DFT results

## ruthenium indium iodide (RuInI6) in C2, free-standing 2D crystal, 1 layer
N12-SX results
calculated band gap: 1.15 eV

## Ba2Ir2BGe2 in C2/m, neutral B antisite on the Ir site, 28-atom cell
GGA-PBEsol results
density of states within about 0.4 eV of the Fermi level: 0.352 states/eV per atom